First-principles data

Q: What does r2SCAN+rVV10 give for PrOBr(001)/Cu<sub>2</sub>O(110)?
A: The work of separation W<sub>sep</sub> is 0.540 J m⁻², the shortest interatomic distance across the interface is 2.37 Å and the interface dipole (ID) is -0.877 eV.